First-principles data

compound	symmetry	system	method	remark	result
the aqueous cleavage of the Al-O bond of Al(OH)F(H2O)-OAl(OH)2(H2O) (a cluster model of Al2O3) by HF with H3O⁺	-	3 further explicit waters, etchant at 1 mol/L, its parts already together, a path on which the metal first binds the new group	r2SCAN-D4/SMD//B3LYP-D4	this method missed its lab check; includes the metal's uptake of water; the metal may hold too few waters; forms with a further bridge, which can be much lower, were left out	Gibbs energy of the first transition state relative to the separated reactants (Al-F forms, 25 °C) -58.0 kJ/mol; Gibbs energy of the second transition state relative to the separated reactants (Al-O breaks, 25 °C) -67.2 kJ/mol; Gibbs energy of the product complex relative to the separated reactants (25 °C) -89.3 kJ/mol
HZO	No. 7	substitutional Sr impurity at the Hf site complexed with a substitutional Ti impurity at the Hf site, polar orthorhombic phase, Hf and Zr in alternate (001) planes, charge -2, atom: Ti with 7 O at 1.79 to 2.57 Å, part of the defect	HSE06 ΔSCF on r2SCAN geometries	such values missed their lab check, which had only other elements	core-level Ti 2p binding-energy shift (relative to Ti on Hf's site at charge 0) -0.57 eV
surface-hydroxylated (0001) α-Al2O3 (areal density of bridging OH = 15.3 nm⁻²)	-	W atom (in C10H24N3W; bonded to 3 N, and to 3 O of the surface) of the adsorbed product of the step O-H* + W(NtBu)2(NMe2)2 → O-W(NtBu)2(NMe2)* + HNMe2, coverage 0.73 × 10¹⁴ cm⁻²	PBEsol ΔSCF on r2SCAN+rVV10 geometries	not checked against measurements; the product may have lower forms; less sure for a transition metal in a compound	core-level W 4f7/2 binding-energy shift (relative to W bonded to 4 N in gaseous W(NtBu)2(NMe2)2) -1.01 eV
C diffusion along the (11-21)[1-100] symmetric tilt grain boundary in hcp Ru	-	-	PBEsol	the same calculation in r2SCAN missed its lab check	activation energy including any defect formation (along [1-100]) 1.23 eV; activation energy including any defect formation (along [11-2-6]) 1.23 eV; activation energy in the easiest direction minus the bulk's -0.35 eV; activation energy in the easiest direction minus the bulk's, plus the segregation energy -0.68 eV
one adsorbed Ga atom on the bare (100) surface of MgO	-	-	transition-state theory on HSE06//r2SCAN+rVV10 with r2SCAN+rVV10's prefactor	the same calculation in r2SCAN+rVV10 missed its lab check on barriers	rate per path of hopping in the easiest direction (25 °C) 1.9e+10 s⁻¹; rate per path of hopping in the easiest direction (100 °C) 4.5e+10 s⁻¹
CH3I adspecies on the Si termination of Mo5Si3(110)	-	-	detailed balance with unit sticking on r2SCAN+rVV10//rev-vdW-DF2	the same calculation in rev-vdW-DF2 missed its lab check on binding energies	log10 of the desorption rate constant in s⁻¹ (200 °C) 5.4; log10 of the desorption rate constant in s⁻¹ (300 °C) 7.1; log10 of the desorption rate constant in s⁻¹ (400 °C) 8.2
amorphous In-Ga-Zn oxide (In:Ga:Zn = 2:1:1)	-	metal atom (of those within 4 Å) whose 1s level changes most at an O vacancy (charge +2)	r2SCAN ΔSCF	not checked against measurements; a learned potential made the glass; without the cell's charged background, about 0.2 eV higher per unit of positive charge; most sites include a lasting rearrangement of the glass	core-level Ga 2p binding-energy shift (relative to its element's mean in the defect-free film, mean over 5 sites where that is Ga) 0.39 eV; core-level Ga 2p binding-energy shift (relative to its element's mean in the defect-free film, lowest of 5 sites where that is Ga) -0.14 eV; core-level Ga 2p binding-energy shift (relative to its element's mean in the defect-free film, highest of 5 sites where that is Ga) 0.94 eV
substrate-free HfO2 film with a thickness of 6 cation layers, cut parallel to the (001) plane of the polar Pca21 crystal	-	P ∥ c, 1×2 supercell of area 52 Å², 2 OH⁻/H⁺ adsorbate pairs on the +/− polar faces, 1 Be on Hf sites plus 1 V_O, dopants in the first cation layer at the + face	PBEsol on r2SCAN+rVV10 geometries	the same calculation in r2SCAN+rVV10 missed its lab check; includes a lasting rearrangement of the host; includes a rearrangement of a face with the dopants in the middle	segregation energy from the film's middle (negative if favorable) -0.394 eV per Be
zinc-blende gallium phosphide	No. 216	substitutional Nb impurity at the Ga site, charge +1, spin 1/2, about D2d symmetry, nucleus: Nb with 4 P at 2.42 Å, part of the defect and with the most spin	DD-PBE0 on HSE06 geometries	-	net spin on the atom (in its Voronoi cell) 0.782 electrons
Si-Si bond cleavage in Si(OH)3-Si(SiH3)3 (a cluster model of silicon) by OH⁻ in aqueous solution	-	3 added explicit waters, c(etchant) = 1 mol/L, along the associative path	ωB97M-V/SMD//B3LYP-D4	this method missed its lab check	Gibbs energy barrier at 25 °C (largest rise from the reactants or any minimum reached first) 54.2 kJ/mol; log10 of the Eyring rate per bond in s⁻¹ (25 °C, 1 mol/L of etchant) 3.3; log10 of the second-order Eyring rate constant per bond in L mol⁻¹ s⁻¹ (25 °C, dilute limit) 6.5
oxygen-vacancy–nitrogen complex near the interface of an amorphous Al2O3 film on amorphous InGa3Zn2O8	-	0.7 angstroms inside the Al2O3 (amorphous) from interface 1	TASK	one site in one model; the glass itself may hold the carrier; includes a wider rearrangement of the stack; an unsure charge correction; the same calculation in HSE06 missed its lab check	transition level above valence band of amorphous InGa3Zn2O8 (+4/+1) 0.19 eV
Ca-alloyed rock-salt BaO containing 4 Ca in place of Ba per 16 formula units	-	single stress-free SQS cell, P1	r2SCAN+rVV10	not checked against measurements	effective coordination number of Ca 5.2; largest displacement of Ca from its ideal site 0.40 Å; largest displacement of O from its ideal site 0.39 Å
Ti2AlN	P63/mmc	O trapped at a vacancy of Ti, O next to 3 Al and 1 Ti, including the vacancy's formation, O taken from O2 gas, removed Ti referred to the pure element	PBEsol on rescaled r2SCAN geometries	not checked against measurements	solution energy (without zero-point energy) 0.07 eV; solution energy (with zero-point energy from r2SCAN) 0.11 eV
CH3OH* + Cl* → CH3O* + HCl* on Mo(321) predosed to 7.2 Cl per nm²	-	surface cell area 1.11 nm²	harmonic transition-state theory on rev-vdW-DF2	this method missed its lab check on clean surfaces' barriers; the barrier may be too high, as the path starts above the reactants' lowest state	log10 of the forward rate constant in s⁻¹ (200 °C, per site at unit coverages) 1.7; log10 of the forward rate constant in s⁻¹ (300 °C, per site at unit coverages) 3.5; log10 of the forward rate constant in s⁻¹ (400 °C, per site at unit coverages) 4.8; log10 of the backward rate constant in s⁻¹ (300 °C, per site at unit coverages) 8.2
ditungsten nitride	No. 141	substitutional Fe impurity at the N site	optB86b-vdW on r2SCAN geometries	not checked against measurements; the host's order may not be its lowest	solution energy (against bulk Fe and N2) 4.43 eV
silicon-rich hydrogenated amorphous silicon nitride (SiN:H) with 13% H (modelled as Si52N56H16)	-	one Ar atom, at one cell's bottleneck, in a ring of 6 Si and 4 N atoms, centred 1.83 Å from the nearest atom of the undisturbed glass, closest contact Ar to N 2.42 Å	r2SCAN+rVV10	not checked against measurements; the glass is a bond-switching model	barrier to permeation (highest point of the easiest path through the glass, relative to the free gas) 4.96 eV; barrier to diffusion (highest point of the easiest path through the glass, relative to the lowest site) 5.05 eV; zero-point correction to the barrier to permeation 0.04 eV